{"formula": "Ti2TaNbN4", "sg": "I4/mmm, No. 139", "case": "(100)-oriented surface, 4.3 Å film", "xc": "DFT-r2SCAN", "calculated Eg [eV]": 0.00}
{"formula": "WNi3", "sg": "P6_3/mmc, No. 194", "case": "(0001)-oriented surface, 4.2 Å film", "xc": "DFT-r2SCAN", "density of states N(E) averaged over approximately EF ± 0.2 eV [states/eV per atom]": 0.681}
{"formula": "Ra2TeH2", "sg": "I4/mmm", "case": "(101) surface, 8.5 Å film", "xc": "TPSS", "E_vac − E_VBM [eV]": 2.74}
{"formula": "AgCrP2S6", "sg": "P2/c", "xc": "rVV10", "remark": "not the ground state; doubtful", "hole effective mass (harmonic mean over directions) [m_0]": 1.969}
{"formula": "Ru2Rh3Pt4", "sg": "C2/m, No. 12", "xc": "r2SCAN+SOC", "remark": "doubtful: it includes the strain energy of another functional's geometry", "formation energy [eV per atom]": -0.03}
{"formula": "ScCo2ZnGe2", "sg": "P-3m1, No. 164", "case": "substitutional magnesium on the zinc site, 1 in 6", "xc": "DFT-r2SCAN", "length of lattice vector a [Å]": 3.983, "lattice parameter c [Å]": 6.277, "average of the 14 shortest interatomic distances from the doping site [Å]": 2.705, "relative change in volume per atom [%]": 0.600}
{"formula": "Zr2Ni4ZnAl", "sg": "P-3m1, No. 164", "case": "(10-10)-oriented surface, 10.5 Å film", "xc": "HISS", "density of states N(E) averaged over approximately EF ± 0.2 eV [states/eV per atom]": 0.422}
{"formula": "PdAgF6", "sg": "P-1, No. 2", "case": "substitutional chlorine on the fluorine site (site 1 of 6), 1 in 36", "xc": "DFT (LDA)", "remark": "doubtful: it includes the strain energy of another functional's geometry", "substitution energy [eV]": 1.07}
{"formula": "orthorhombic copper germanium selenide", "case": "substitutional silicon on the selenium site (next to 2 Cu and 2 Ge), 1 in 15", "xc": "DFT-PBEsol", "remark": "doubtful: it relaxed to a cell whose proportions differ from the given one's by over 8%", "substitution energy [eV]": 1.02}
{"formula": "MgZnPbMnO6", "sg": "R3", "xc": "HLE16", "largest atomic spin magnetic moment [μB]": 3.455}
{"formula": "WMoS2Se2", "sg": "Pmm2, No. 25", "case": "neutral molybdenum-on-selenium antisite defect (next to 2 Mo and 1 W), 24-atom cell", "xc": "r2SCAN+rVV10", "calculated HOMO-LUMO gap [eV]": 0.000}
{"formula": "EuAu2Ge2", "sg": "I4/mmm, No. 139", "case": "(100)-oriented surface, 6.6 Å film", "xc": "DFT-r2SCAN", "remark": "doubtful: it includes the strain energy of another functional's geometry", "surface energy σ [J/m^2]": 0.92}
{"formula": "Mn2CoB2", "sg": "Cmmm", "case": "Ni substituting for Co, 1 in 6", "xc": "optPBE-vdW", "remark": "doubtful: it includes the strain energy of another functional's geometry", "substitution energy [eV]": 0.13}
{"formula": "KLi2VO4", "sg": "I-42m, No. 121", "xc": "DFT-r2SCAN", "cell volume per atom [Å3/atom]": 12.4}
{"formula": "TlHgInCl6", "sg": "P312, No. 149", "case": "neutral lithium interstitial, 27-atom cell, from the pure elements", "xc": "DFT-r2SCAN", "remark": "doubtful", "formation enthalpy [eV]": -1.45}
{"formula": "HfOsP", "sg": "P31m, No. 157", "case": "neutral osmium-on-hafnium antisite defect, 27-atom cell", "xc": "MS-B86bl", "density of states N(E) averaged over approximately EF ± 0.4 eV [states/eV per atom]": 0.409}
{"formula": "Sn2TeSeO10", "sg": "C2, No. 5", "xc": "MACE-MPA-0 (machine-learned potential)", "shear modulus (VRH average) [GPa]": 21.94, "modulus of elasticity (Hill average) [GPa]": 56.90, "maximum phonon frequency at Γ (simulation cell) [cm^-1]": 815.2, "mixing energy relative to SnSeO5 and SnTeO5 in the C2/c structure [meV atom⁻¹]": 5.349, "ν (Hill average)": 0.297, "longitudinal sound velocity vl (polycrystalline) [km s⁻¹]": 4.108}
{"formula": "Cd9SnSe8", "sg": "Cm, No. 8", "case": "close pair", "xc": "DFT-PBEsol", "energy of the pair relative to the two isolated defects [eV]": -1.613}
{"formula": "BeZnSeTe", "sg": "Pmm2, No. 25", "case": "neutral interstitial tellurium, 32-atom cell, from the pure elements", "xc": "DFT-HSE06", "formation enthalpy [eV]": 2.72}
{"formula": "Ca2IrRh3", "sg": "R-3m, No. 166", "case": "neutral iridium vacancy, 24-atom cell, from the pure elements", "xc": "DFT-PBEsol", "formation enthalpy [eV]": 1.46}
{"formula": "CaO4Cl2", "case": "neutral Cl vacancy in a sheet, 28-atom cell", "xc": "DFT-PBEsol", "remark": "doubtful", "E_vac − E_VBM [eV]": 4.09}
{"formula": "TiMn4Al", "sg": "F-43m, No. 216", "xc": "DFT-r2SCAN", "cell volume per atom [Å3/atom]": 12.1}
{"formula": "Ir2Co", "sg": "C2/m, No. 12", "case": "substitutional manganese on the cobalt site, 25% Mn", "xc": "HSE12s", "density of states N(E) averaged over approximately EF ± 0.4 eV [states/eV per atom]": 0.504, "spin polarization P close to the Fermi level [%]": 13.60, "M_tot per cell [μB]": 10.98, "largest atomic spin magnetic moment [μB]": 4.136}
{"formula": "SnSi6C", "sg": "Cm, No. 8", "case": "(010)-oriented surface, 5.5 Å film", "xc": "DFT-HSE06", "calculated minimum direct band gap [eV]": 0.459}